Calculated properties

Q: What does non-SCC DFTB (tight binding) give for high quartz (silica)?
A: The ΔE relative to Ima2 is 2.24 meV per atom.